LAK on r²SCAN geometries predicts that a Zn atom (neighbours O at 1.90, 1.99, 2.01 and 2.06 Å; nearest metal Ga at 2.73 Å; 2.07 Å from the defect) at an O vacancy (charge +2; the missing O was bonded to 1 In and 3 Zn; nearest metals Zn at 2.1 Å, In at 2.2 Å, Zn at 2.7 Å, Zn at 2.8 Å and Ga at 3.3 Å) in amorphous InGaZnO<sub>4</sub> with a low mass density of 5.53 g cm⁻³ (remark: such values missed their lab check; a learned potential made the glass) has a nuclear quadrupole coupling constant C_Q of ⁶⁷Zn of -23.6 MHz and an electric-field-gradient (EFG) asymmetry η of 0.53.

r²SCAN with semicore states gives a Zn atom (bonded to 4 O at 1.95 to 2.05 Å) (the lower in coupling of 2 such) in amorphous InZnO_x (In/Zn = 1/3) (pristine structure from quench run 4) (remark: such values missed their lab check; a learned potential made the glass) a nuclear quadrupole coupling constant C_Q of ⁶⁷Zn of 13.0 MHz.